DFT results

chlorine transfer from adsorbed bis(cyclopentadienyl)scandium chloride to adsorbed AlI₂ giving surface-bound ScCp2 and AlClI₂ on Al₃Sc(111) terminated by aluminum and scandium; rev-vdW-DF2; d(Sc–Cl) at the transition state for the bond being cleaved: 4.57 Å; Cl-Al bond length in the transition state (forming bond): 3.03 Å; magnitude of the TS imaginary frequency with the slab atoms held fixed: 66 cm-1; net Bader charge of the adsorbate at the transition state: -0.77 e; E_ZPE(TS) − E_ZPE(IS): -0.04 eV